Compound & Space group & Method & Remark & Calculated band gap [eV] \\
\hline
TiPtZn$_2$ & F-43m & r2SCAN & - & 0.00 \\
Ho$_3$CuGeS$_7$ & P6$_3$ & r2SCAN & 4f levels left out & 2.09 \\
Mg2CoWO6 & P21/c & HSE06 & - & 3.56 \\
CoRh$_2$TiO$_6$ & R3 & HSE06 & - & 2.79 \\